The band of the Si-O stretch of O bonded to Hf and Si (mixed with the Hf-O stretch of O bonded to Hf and Si; one mode per cell) at the reacting site before the step O-HfCl3* + MeOH → O-HfCl2(OMe)* + HCl (earlier: HfCl4 binds at O-H and loses Cl as HCl) on α-cristobalite SiO2(101) with 4.9 single silanols per nm² (1.6 nm² cell) was studied in rev-vdW-DF2 (remark: such values missed their lab check in r2SCAN+rVV10), where its harmonic frequency equals 997 cm-1.